Computed values

HSE06 on r²SCAN geometries gives a Ga atom (bonded to 4 O; 3.09 Å from the defect) at interstitial H (charge -1; as H on metal; nearest metals In at 1.9 Å, In at 2.1 Å, Ga at 3.1 Å, Ga at 3.1 Å and Zn at 3.4 Å) in InGaZnO₄ (amorphous, low density, 5.24 g/cm³) (remark: such values missed their lab check; a learned potential made the glass; usually not the lowest form at this charge) a ⁷¹Ga quadrupolar coupling constant C_Q of 16.1 MHz.